Calculated properties

compound; space group; theory; remark; energy of mixing from SrCuAlN and SrCuScN in the P4/nmm structure [meV/atom]
tetragonal ordered SrCuSc0.25Al0.75N; I4mm; r²SCAN+D3(BJ)-ATM+SOC; doubtful: it includes the strain energy of another functional's geometry; 1.286